{"formula": "BaCu2O3", "sg": "Cmmm", "xc": "r2SCAN meta-GGA", "density of states within about 0.4 eV of the Fermi level [states/eV per atom]": 0.296}
{"formula": "GaAl2NAs2", "sg": "Imm2", "xc": "HSE06 hybrid DFT", "remark": "doubtful", "calculated smallest direct gap [eV]": 0.572}